Simulation summary

Q: What does r²SCAN+rVV10 give for orthorhombic La2OTe2 (Ibam)?
A: The electron mass (along c) is 0.28 m_e, the electron mass (along b) is 0.37 m_e and the electron mass (along a) is 0.73 m_e.

Q: What does DFT-r2SCAN give for monoclinic sodium titanium fluoride NaTiF5 (C2/c)?
A: The field gradient Vzz (Na) is -1.00 ×10²¹ V/m², the field gradient's asymmetry (Na) is 0.89, the quadrupole coupling size (Na) is 2.50 MHz, the highest NQR line (Na) is 1.41 MHz, the field gradient Vzz (Ti) is 9.02 ×10²¹ V/m² and the field gradient's asymmetry (Ti) is 0.28.

Q: What does DFT-HSE06 give for orthorhombic sodium silver fluoride NaAg2F3 (Pmmn)?
A: The calculated band gap is 2.1 eV.

Task: estimate the DFT-r2SCAN result for rhombohedral Au-Sn-Bi compound Au2SnBi (R-3m).
Answer: electrons per atom (filled shells, Au 5d) 9.6, band centre from the Fermi level (filled shells, Au 5d) -4.77 eV, electrons per atom (filled shells, Sn 5s) 1.7, band centre from the Fermi level (filled shells, Sn 5s) -7.11 eV, electrons per atom (filled shells, Sn 5p) 2.6 and band centre from the Fermi level (filled shells, Sn 5p) -3.43 eV